First-principles data

compound & symmetry & theory & ΔHf [eV/atom] \\
\hline
orthorhombic ScGa2AlN4 & Pmm2 & DFT-PBEsol & -1.02 \\
SrFe2S4 & I4/m & SevenNet-l3i5 (machine-learned potential) & -0.83 \\